According to revPBE+D3, jamesonite Pb4FeSb6S14 (remark: D3 may have made this false) has a spin moment of Fe of 3.01 μB.